Calculated properties

Calculations on the band of the N-C stretch of CH2 bonded to C and N (mixed with the N-C stretch of CH3 bonded to N; one mode per cell) at the reacting site before the step O-H* + (O)2Hf(NEtMe)2* → (O)3Hf(NEtMe)* + HNEtMe (earlier: Hf(NEtMe)4 binds at O-H and loses NEtMe as HNEtMe, then the grafted group loses NEtMe as HNEtMe to another O-H) on a-SiO2 (4.1 OH/nm²) (supercell cross-section 1.5 nm²) with PBEsol (remark: not checked against measurements; one small patch, and a learned potential made the glass; rough, from few k-points) yield an absolute IR intensity A per cell (E ∥ surface, both directions summed) of 72 km/mol.